Computed values

| Crystal | Symmetry | Case | Method | Remark | Magnetic moment per atom [Bohr magnetons per atom] |
|---|---|---|---|---|---|
| FeCo2Ga | Fm-3m | (110) surface, 6.0 Å film | DFT-r2SCAN | - | 1.49 |
| Cr1 Ge1 O4 | #109 | - | TM | - | 0.33 |
| neptunium nickel germanide NpNi₂Ge₂ | #139 | - | DFT-PBEsol | not the ground state | 0.74 |
| manganese platinum selenide MnPt₂Se₆ | #12 | two-dimensional (2D) nanosheet, layer count 2 | DFT (LDA) | - | 0.33 |
| yttrium chromium manganese oxide Y₂CrMnO₆ | #14 | - | DFT-PBEsol | not the ground state | 0.70 |
| KOsF₆ (potassium hexafluoroosmate(V)) | #148 | (112̄0) surface, 3.8-Å-thick slab | DFT-r2SCAN | - | 0.38 |
| Co-Ni-Ag compound Co₃Ni₂Ag | #187 | (112̄0) surface, 3.8-Å-thick slab | DFT-r2SCAN | - | 1.26 |
| Ti-Ir-Rh-Al compound TiIr₂RhAl₄ | #166 | (112̄0) surface, 10.7-Å-thick slab | DFT-HSE06 | not the ground state | 0.13 |
| Co-Ni-Cu compound CoNiCu₄ | #156 | (112̄0) surface, 3.7-Å-thick slab | AM05 | - | 0.41 |
| MnNiSeS3 | Cm | - | DFT-HSE06 | - | 0.45 |
| IrCo | R-3m | (0001) surface, 8.3 Å film | DFT-HSE06 | - | 1.44 |
| Ho1 I1 S1 | #59 | two-dimensional (2D) nanosheet, 1 ML | rVV10+SOC | - | 1.29 |
| Ni-Hg compound Ni₅Hg | #65 | - | DFT-HSE06 | doubtful: the cell isn't fully relaxed | 0.77 |
| Co-Pt-Cu compound CoPtCu₄ | #164 | (101̄0) surface, 4.5-Å-thick slab | DFT-r2SCAN | - | 0.30 |
| nickel bismuth fluoride NiBi₂F₈ | #12 | - | r2SCAN+rVV10 | not the ground state | 0.18 |
| VSe2 | Cmce | sheet, 4 layers | HSE06+D3(BJ) | - | 0.33 |